First-principles data

We ran DFT (PBEsol) on a neutral O vacancy in Rb2K2OBr2 [I4/mmm] (35-atom cell, from the pure elements) and found that its formation energy is 4.32 eV.
When neutral Li on the Cd site (next to 6 Li, 3 P and 1 Sb) in Li₂Cd₂PSb [R3m, #160] (vs. pure elements, 24 atoms/cell) is calculated with PET-OMat-S (machine-learned potential), the formation energy is -0.65 eV.
We ran r2SCAN+rVV10 on a neutral Pb vacancy in PbCd₃S₄ [Pm, #6] (vs. pure elements, 32 atoms/cell) (remark: doubtful: it includes the strain energy of another functional's geometry) and found that its formation energy is 2.11 eV.
We ran DFT-LDA on a neutral Sc vacancy (next to 3 Rh, 1 Sc and 12 Zn) in Sc3RhZn8 [Cm] (36-atom cell, from the pure elements) (remark: doubtful: it includes the strain energy of another functional's geometry) and found that its formation energy is 4.24 eV.
When a neutral native Hf interstitial in HfZrInAl [P4mm, #99] (vs. pure elements, 32 atoms/cell) is calculated with HSE06 hybrid DFT (remark: doubtful: it includes the strain energy of another functional's geometry), the formation energy is 4.69 eV.
We ran PET-OMat-S (machine-learned potential) on neutral As on the P site in AsP₃ [R3, #146] (As-rich environment, 36 atoms per supercell) and found that its formation energy is 0.14 eV.
We ran DFT (PBEsol) on a neutral Sc vacancy (11-fold site) in Sc6Sn2Ge [P31m] (27-atom cell, from the pure elements) and found that its formation energy is 2.28 eV.
We ran r2SCAN+SOC on a neutral native P interstitial in Zr₂Cu₂P₃ [P1̄, #2] (vs. pure elements, 28 atoms/cell) (remark: doubtful: it includes the strain energy of another functional's geometry) and found that its formation energy is 2.76 eV.